{"compound": "wurtzite AlN", "space_group": "P63mc", "system": "B on Al's site next to interstitial H, net spin 1 μB at charge 0 and 0 μB at charge -1, in a metastable form at charge 0", "method": "HSE06 hybrid DFT", "remark": "one charge is never the lowest (negative U); such values missed their lab check", "emission linewidth at 0 K for electron capture by the 0 charge state [eV]": 0.59, "emission linewidth at 0 K for hole capture by the -1 charge state [eV]": 0.57}
{"compound": "diamond cubic Si", "space_group": "Fd-3m", "system": "Ge on Si's site next to interstitial N, net spin 1 μB at charge 0 and 0 μB at charge -1, in a metastable form at charge 0", "method": "HISS", "remark": "such values missed their lab check", "emission linewidth at 0 K for electron capture by the 0 charge state [eV]": 0.12, "emission linewidth at 0 K for hole capture by the -1 charge state [eV]": 0.06}
{"compound": "monoclinic hafnium oxide", "system": "W–H complex (W_Hf–H_i), net spin 1 μB at charge +2 and 2 μB at charge +1, in a metastable form at charge +1", "method": "HSE06 hybrid DFT", "remark": "the pair isn't bound at some charges; the host also self-traps holes; such values missed their lab check", "emission linewidth at 0 K for hole capture by the +1 charge state [eV]": 0.54}
{"compound": "4H-silicon carbide", "system": "P–vacancy complex (PSi–VSi), on the hexagonal site of Si and the quasi-cubic site of Si, net spin 3 μB at charge 0 and 2 μB at charge -1, in a metastable form at charge -1", "method": "r2SCAN meta-GGA", "remark": "the spin is unsure; such values missed their lab check", "emission linewidth at 0 K for electron capture by the 0 charge state [eV]": 0.34, "emission linewidth at 0 K for hole capture by the -1 charge state [eV]": 0.34}
{"compound": "wurtzite GaN", "space_group": "P63mc", "system": "Ge on Ga's site next to a vacancy of N, net spin 0 μB at charge +2 and 1 μB at charge +1, in a metastable form at charge +1", "method": "r2SCAN meta-GGA", "remark": "the pair isn't bound at some charges; such values missed their lab check", "emission linewidth at 0 K for hole capture by the +1 charge state [eV]": 0.35}
{"compound": "HfZrO4", "space_group": "Pc", "system": "Sc on Hf's site next to interstitial H, net spin 0 μB at charge 0 and 1 μB at charge -1", "method": "r2SCAN meta-GGA", "remark": "one charge is never the lowest (negative U); one charge would lose its carrier to a band; the host also self-traps holes; such values missed their lab check", "emission linewidth at 0 K for hole capture by the -1 charge state [eV]": 0.63}
{"compound": "gallium arsenide (GaAs)", "system": "Sb dopant on a Ga site (SbGa), net spin 0 μB at charge +2 and 1 μB at charge +1", "method": "r2SCAN meta-GGA", "remark": "such values missed their lab check", "emission linewidth at 0 K for electron capture by the +2 charge state [eV]": 0.13, "emission linewidth at 0 K for hole capture by the +1 charge state [eV]": 0.13}